Calculated properties

1. cubic La3AsS3 (P2_13): HSE06 calculated band gap 1.72 eV